Formula  Symmetry  System  Method  Remark  Result
θ-Al2O3  C2/m  +1.6% uniaxial strain along [010], other dimensions held  PET-OMat-S (machine-learned potential)  -  total energy per atom referenced to zero strain 2.998 meV per atom; uniaxial stress (tension positive) 6.093 GPa
ordered Sn0.25Ge0.75Se  C2/m  biaxial ε∥ = +1%, (001) plane  DFT-PBEsol  -  total energy per atom referenced to zero strain 1.701 meV per atom; mean in-plane stress (negative in compression) 1.267 GPa
CoCrCl6  -  2D slab, uniaxially strained by +1% along a shortest lattice vector  MACE-MPA-0 (machine-learned potential)  -  total energy per atom referenced to zero strain 0.037 meV per atom; uniaxial stress (tension positive) 0.132 N/m
Ni3Cu3Sn2  P-6m2  +4.5% shear strain between [11-20] and [1-100]  PET-OMAD-S (machine-learned potential)  -  total energy per atom referenced to zero strain 3.727 meV per atom; σ_shear 2.104 GPa
HfPtS4  P2/m  +1.5% biaxial strain in the (100) plane  r²SCAN+D3(BJ)  -  total energy per atom referenced to zero strain 4.446 meV per atom; mean in-plane stress (negative in compression) 2.279 GPa
NaInO2  R-3m  +2% uniaxial strain along [11-20], other dimensions held  MACE-MPA-0 (machine-learned potential)  -  total energy per atom referenced to zero strain 2.980 meV per atom; uniaxial stress (tension positive) 3.599 GPa
ordered Sc0.4In0.4Al0.2N  R3m  biaxial ε∥ = +2.4%, (0001) plane  DFT (LDA)  -  total energy per atom referenced to zero strain 17.77 meV per atom; mean in-plane stress (negative in compression) 10.77 GPa
4H-ZnS  -  biaxial ε∥ = -1.6%, (0001) plane  AM05  -  total energy per atom referenced to zero strain 5.400 meV per atom; mean in-plane stress (negative in compression) -2.668 GPa
Ba2HfRuO6  P4/mmm  biaxial ε∥ = +0.8%, (001) plane  DFT-PBEsol  not the ground state; doubtful  total energy per atom referenced to zero strain 1.944 meV per atom; mean in-plane stress (negative in compression) 2.848 GPa
ordered HgS0.5Se0.5  P-4m2  biaxial ε∥ = +1%, (001) plane  DFT (r2SCAN)  doubtful: it includes the strain energy of another functional's geometry  total energy per atom referenced to zero strain 1.852 meV per atom
CdZnSn2O6  R3  +3.38% shear strain between [1-100] and [0001]  DFT-PBE  -  total energy per atom referenced to zero strain 0.979 meV per atom; σ_shear 0.720 GPa
Na2Nb3S6  R32  +2% uniaxial strain along [0001]  DFT-PBEsol  -  total energy per atom referenced to zero strain 1.582 meV per atom; uniaxial stress (tension positive) 1.581 GPa
hcp Lu  -  -0.75% axial strain in the [0001] direction  PET-OMAD-S (machine-learned potential)  -  total energy per atom referenced to zero strain 0.437 meV per atom; uniaxial stress (tension positive) -0.683 GPa
InGaAlP3  P3m1  biaxial ε∥ = +1%, (0001) plane  GFN1-xTB (tight binding)  -  total energy per atom referenced to zero strain 1.964 meV per atom; mean in-plane stress (negative in compression) 1.350 GPa
ScNi5  P6/mmm  -1.6% uniaxial strain along [0001]  PET-OMat-S (machine-learned potential)  -  total energy per atom referenced to zero strain 2.848 meV per atom; uniaxial stress (tension positive) -4.434 GPa
HfZrTi2Se8  Pmm2  -2% biaxial strain in the (001) plane  DFT-PBEsol  -  total energy per atom referenced to zero strain 12.73 meV per atom; mean in-plane stress (negative in compression) -4.536 GPa
BaPbTi2O6  I4mm  +1% biaxial strain in the (110) plane  DFT-PBEsol  doubtful: it relaxed to a cell whose proportions differ from the given one's by over 8%  total energy per atom referenced to zero strain 1.505 meV per atom; mean in-plane stress (negative in compression) 1.824 GPa
Rb4Au7Sn2  R-3m  +1.5% biaxial strain in the (11-20) plane  PET-OMAD-S (machine-learned potential)  -  total energy per atom referenced to zero strain 2.004 meV per atom; mean in-plane stress (negative in compression) 0.735 GPa
GdN  Fm-3m  biaxial ε∥ = -1.5%, (001) plane  PET-OMat-S (machine-learned potential)  -  total energy per atom referenced to zero strain 7.172 meV per atom; mean in-plane stress (negative in compression) -5.181 GPa
Mn2STe  R-3m  +2.4% uniaxial strain along [0001], other dimensions held  PET-OMat-S (machine-learned potential)  -  total energy per atom referenced to zero strain 3.722 meV per atom; uniaxial stress (tension positive) 2.442 GPa
ordered PbZr0.5Ti0.5O3  P4mm  -3% axial strain in the [110] direction  PET-OMAD-S+D3(BJ) (machine-learned potential)  doubtful: it relaxed to a cell whose proportions differ from the given one's by over 8%  total energy per atom referenced to zero strain 6.785 meV per atom; uniaxial stress (tension positive) -5.474 GPa
CdCl2  R-3m  +0.75% axial strain in the [1-100] direction  PBE+D3(BJ)  -  total energy per atom referenced to zero strain 0.125 meV per atom; uniaxial stress (tension positive) 0.323 GPa
monoclinic Na2CO3  -  +1.5% biaxial (001) strain at constant perpendicular cell length  DFT-PBE  -  total energy per atom referenced to zero strain 1.756 meV per atom; mean in-plane stress (negative in compression) 1.890 GPa
Nb4C2PS  P-6m2  biaxial ε∥ = -2.4%, (0001) plane  SevenNet-l3i5 (machine-learned potential)  -  total energy per atom referenced to zero strain 10.70 meV per atom; mean in-plane stress (negative in compression) -5.269 GPa